First-principles data

compound, symmetry, case, theory, remark, result
wurtzite AlN, P63mc, "As on Al's site, net spin 1 μB at charge -1 and 0 μB at charge -2", HISS, one charge is never the lowest (negative U); such values missed their lab check, full width at half maximum of the emission band at 0 K for hole capture at charge -2 0.54 eV
monoclinic HfO2, P21/c, "S on O's site next to interstitial H, on the O site with 3 Hf neighbours at a mean 2.08 Å, net spin 1 μB at charge 0 and 0 μB at charge -1", DD-r²SCAN, one charge is never the lowest (negative U); such values missed their lab check, 0 K emission peak width (FWHM) for capture of a CBM electron by the 0 charge state 0.61 eV
diamond (C), -, "substitutional Rh, total spin moment of 0 μB in the +1 charge state and 1 μB in the 0 charge state", HISS, such values missed their lab check, 0 K emission peak width (FWHM) for capture of a CBM electron by the +1 charge state 0.25 eV; full width at half maximum of the emission band at 0 K for hole capture at charge 0 0.26 eV
c-Si, -, "Ru interstitial defect, total spin moment of 1 μB in the +1 charge state and 2 μB in the 0 charge state", HISS, such values missed their lab check, 0 K emission peak width (FWHM) for capture of a CBM electron by the +1 charge state 0.07 eV; full width at half maximum of the emission band at 0 K for hole capture at charge 0 0.07 eV
4H-SiC, P63mc, "N on C's site next to a vacancy of C, on the hexagonal site of C and the quasi-cubic site of C, net spin 0 μB at charge +1 and 1 μB at charge 0, in a metastable form at charge +1", DD-r²SCAN, such values missed their lab check, 0 K emission peak width (FWHM) for capture of a CBM electron by the +1 charge state 0.41 eV; full width at half maximum of the emission band at 0 K for hole capture at charge 0 0.39 eV
ordered Hf0.5Zr0.5O2, "Pc, No. 7", "C dopant on an O site, O position, neighbour shell 2 Hf + 2 Zr averaging 2.19 Å, spin moment 0 μB at q = +4, 1 μB at q = +3, metastable at q = +4", HSE06, it has rearranged away from the named sites; the host also self-traps holes; such values missed their lab check, full width at half maximum of the emission band at 0 K for hole capture at charge +3 0.57 eV
sapphire (Al2O3), -, "N dopant on an O site complexed with an O vacancy, total spin moment of 0 μB in the +1 charge state and 1 μB in the 0 charge state", r2SCAN, such values missed their lab check, 0 K emission peak width (FWHM) for capture of a CBM electron by the +1 charge state 0.74 eV; full width at half maximum of the emission band at 0 K for hole capture at charge 0 0.72 eV
hexagonal La2O3, -, "Cu dopant on a La site, total spin moment of 0 μB in the 0 charge state and 1 μB in the -1 charge state", DD-r²SCAN, it has rearranged away from the named sites; such values missed their lab check, 0 K emission peak width (FWHM) for capture of a CBM electron by the 0 charge state 0.58 eV
rutile TiO2, "P42/mnm, No. 136", "Rh dopant on a Ti site, total spin moment of 1 μB in the 0 charge state and 0 μB in the -1 charge state", DD-r²SCAN, depends on the cell's size; the host also self-traps holes; such values missed their lab check, full width at half maximum of the emission band at 0 K for hole capture at charge -1 0.46 eV
diamond-cubic Ge, Fd-3m, "Tc on Ge's site, net spin 1 μB at charge 0 and 0 μB at charge -1", DD-r²SCAN, such values missed their lab check, 0 K emission peak width (FWHM) for capture of a CBM electron by the 0 charge state 0.08 eV